Computed values

compound  symmetry  functional  computed energy gap [eV]
Sc4PtGe3  Pmm2  HSE  0.0